DFT results

Q: What does HISS give for PdSn (P63/mmc)?
A: The frequency of the lowest Γ-point optical mode (negative values denote imaginary frequencies) is 107.7 cm^-1.

Task: estimate the PET-OMat-S+D3(BJ) (machine-learned potential) result for the sodium calcium oxide Na2CaO2 (P-3m1, #164).
Answer: single-crystal elastic constant C44 53.71 GPa, Poisson's ratio (Voigt–Reuss–Hill average) 0.231, speed of sound (longitudinal, polycrystalline) 6.701 km/s, transverse elastic wave velocity in the polycrystal 3.964 km/s and Debye temperature from elastic constants 548.4 K